First-principles data

amorphous InGaZnO4 cooled from the melt at 3 K/ps, Ga atom (bonded to 4 O; 2.80 Å from the defect) at interstitial H (charge -1; as a hydroxyl; nearest metals Zn at 2.3 Å, Ga at 2.3 Å, In at 2.5 Å, Ga at 2.8 Å and In at 2.8 Å) by LAK on r²SCAN geometries (remark: such values missed their lab check; a learned potential made the glass; it may ionize in a larger cell; metals trap two of the electrons, and in HSE06 such forms are almost never as stable as charge +1) → quadrupole coupling C_Q of ⁷¹Ga 25.1 MHz